Computed values

Crystal & Space group & Functional & Remark & Result & expt. \\
\hline
Si/Ge on Si0.25Ge0.75(110) & - & HSE06 + SOC & - & CBO (Ge − Si) 0.427 eV; VBO (Si − Ge) -0.690 eV; theoretical bandgap of Si 0.909 eV; theoretical bandgap of Ge 0.646 eV & the interface of Ge with Si: valence band offset 0.22 eV (in size, Si grown on Ge, approximate, not strain-free); the interface of Si with Ge: conduction band offset 0.23 eV (in size, 298 K, n-Ge on p-Si heterojunction, capacitance-voltage) \\
HfS2 (0001) (P-3m1)/KN3 (100) (I4/mcm) & - & r2SCAN+rVV10 & - & interfacial work of separation 0.249 J m-2; d_min (film–substrate) 3.23 Å; interface dipole potential step ΔV -0.00147 eV & - \\
CsH (111) (Fm-3m) deposited on CaF2 (111) (Fm-3m) & - & r2SCAN+rVV10 with HSE06 band edges & - & VBO (CsH − CaF2) 7.45 eV; CBO (CsH − CaF2) 1.17 eV & - \\
MoSe2 (0001) (P6_3/mmc) deposited on ZnPdF6 (0001) (R-3) & - & r2SCAN+rVV10 with HSE06 band edges & - & VBO (MoSe2 − ZnPdF6) 3.48 eV; CBO (MoSe2 − ZnPdF6) 0.977 eV & - \\
Os3Sr/amorphous ZrO2 stack & - & r2SCAN with HSE06 band edges & a learned potential made the glass; doubtful & Schottky barrier to the valence band 4.34 eV & - \\
As (0001) (R-3m)/WP2 (010) (Cmc2_1) & - & r2SCAN+rVV10 & - & interfacial work of separation 0.519 J m-2; d_min (film–substrate) 2.89 Å; contact potential difference Φ(As) − Φ(WP2) -0.672 eV & - \\
1L-GeS/TiN (100) & - & r2SCAN+rVV10 & - & rigid work of separation 0.702 J m-2; interfacial separation d_int 2.87 Å; WF of the contact 2.81 eV; vacuum-level shift ΔE_vac upon sheet adsorption 0.780 eV & - \\
1L-PtSe2/RuO2 (110) & - & r2SCAN+rVV10 & - & rigid work of separation 0.453 J m-2; interfacial separation d_int 2.20 Å; WF of the contact 5.46 eV; vacuum-level shift ΔE_vac upon sheet adsorption -0.178 eV & - \\
WTe2/MoSe2 van der Waals heterostructure & - & r2SCAN+rVV10 with HSE06 band edges & - & CBO (WTe2 − MoSe2) 0.171 eV & - \\
SnO/HgI2 van der Waals heterostructure & - & r2SCAN+rVV10 with HSE06 band edges & - & CBO (SnO − HgI2) 1.68 eV & - \\
CdBr2/WS2 van der Waals heterostructure & - & r2SCAN+rVV10 & - & binding energy Eb 13.0 meV Å⁻²; interface spacing 3.51 Å; potential step due to the interface dipole -0.0479 eV & - \\
BaUSi2O8 & Cmcm & r2SCAN meta-GGA & - & theoretical Eg^dir 2.76 eV & - \\
GaAsSb (Sb fraction 0.5625)/In0.1875Ga0.8125As0.5Sb0.5 heterojunction grown on InAs(001) & - & HSE06 + SOC & - & CBO (In0.1875Ga0.8125As0.5Sb0.5 − GaAs0.4375Sb0.5625) -0.0608 eV; VBO (GaAs0.4375Sb0.5625 − In0.1875Ga0.8125As0.5Sb0.5) 0.103 eV; theoretical bandgap of GaAs0.4375Sb0.5625 0.287 eV; theoretical bandgap of In0.1875Ga0.8125As0.5Sb0.5 0.329 eV & - \\
I4/mcm Hf2Ge(112) on F-43m ZnS(110) & - & r2SCAN+rVV10 with HSE06 band edges & this method failed a lab check: a barrier's change between two metals on one substrate & Schottky barrier to the conduction band 0.894 eV; Schottky barrier to the valence band 2.51 eV & - \\
AlF3 (11-20) (R-3c) deposited on PbSe (110) (Fm-3m), fit 2 & - & r2SCAN+rVV10 with HSE06 band edges & - & VBO (AlF3 − PbSe) -7.01 eV; CBO (AlF3 − PbSe) 3.43 eV & - \\
Mo0.75W0.25Se2/ZrSSe van der Waals heterostructure & - & r2SCAN+rVV10 with HSE06 band edges & - & CBO (Mo0.75W0.25Se2 − ZrSSe) 1.14 eV & - \\
In2O3 (100) (Ia-3) deposited on CsCuO (100) (Cmcm) & - & r2SCAN+rVV10 with HSE06 band edges & - & VBO (In2O3 − CsCuO) -2.91 eV; CBO (In2O3 − CsCuO) -2.50 eV & - \\
β-Al0.75In0.25GaO3/β-Ga2O3 on β-Ga2O3(−201) & - & a dielectric-dependent hybrid + SOC & this method failed a lab check: barrier for holes & VBO (β-Al0.75In0.25GaO3 − β-Ga2O3) 0.0667 eV & - \\
Ag(111) on LiF(001) (rock salt structure) & - & r2SCAN+rVV10 with HSE06 band edges & - & Schottky barrier to the conduction band 6.23 eV & - \\
MgWO4 (010) (P2/c) deposited on Ge (111) (Fd-3m), fit 2 & - & r2SCAN+rVV10 with HSE06 band edges & - & VBO (MgWO4 − Ge) -3.96 eV; CBO (MgWO4 − Ge) 0.187 eV & - \\
1L-HfS2/Ti (10-11) & - & r2SCAN+rVV10 & the sheet didn't stay whole & rigid work of separation 3.49 J m-2; interfacial separation d_int 1.54 Å; WF of the contact 4.14 eV; vacuum-level shift ΔE_vac upon sheet adsorption 0.917 eV & - \\
Sc2FeSi2 & C2/m & r2SCAN meta-GGA & - & work of adhesion Wad on Mg(0001) (r2SCAN) 1.23 J m-2; specific interfacial energy in contact with magnesium (0001) using the r2SCAN functional 0.66 J m-2; ratio of work of adhesion to work of cohesion for the interface with Mg(0001) (DFT-r2SCAN) 1.007 & - \\
β-Al0.75In0.5Ga0.75O3/β-Al0.75In0.25GaO3 on β-Ga2O3(−201) & - & a dielectric-dependent hybrid + SOC & this method failed a lab check: barrier for holes & VBO (β-Al0.75In0.5Ga0.75O3 − β-Al0.75In0.25GaO3) 0.232 eV & - \\
In0.8125Ga0.1875P/In0.875Ga0.125As0.625P0.375 on InP(001) & - & HSE06 + SOC & - & CBO (In0.875Ga0.125As0.625P0.375 − In0.8125Ga0.1875P) -0.350 eV; VBO (In0.8125Ga0.1875P − In0.875Ga0.125As0.625P0.375) -0.289 eV; theoretical bandgap of In0.8125Ga0.1875P 1.37 eV; theoretical bandgap of In0.875Ga0.125As0.625P0.375 0.729 eV & - \\